Hf5ZrS2 in C2
functional: DFT (PBEsol)
heat of formation: -0.71 eV per atom

cubic Ca6Mg2N in Fm-3m
functional: r2SCAN meta-GGA
heat of formation: -0.35 eV per atom

orthorhombic B4NAsSb2 in Amm2
functional: MACE-MPA-0 (machine-learned potential)
heat of formation: 0.42 eV per atom

trigonal HfVMo2N4 in P3m1
functional: DFT-LDA
remark: doubtful: it includes the strain energy of another functional's geometry
heat of formation: -1.15 eV per atom

tetragonal V4CrRu3 in P4/mmm
functional: DFT (PBEsol)
heat of formation: -0.25 eV per atom

tetragonal Ba2CuCd4Al3 in P-4m2
functional: rev-vdW-DF2
remark: doubtful: it includes the strain energy of another functional's geometry
heat of formation: -0.19 eV per atom

hexagonal Sc6ZnS2 in P-62m
functional: DFT (PBEsol)
heat of formation: -0.82 eV per atom

tetragonal La3Pd2O7 in I4/mmm
functional: r2SCAN meta-GGA
heat of formation: -2.36 eV per atom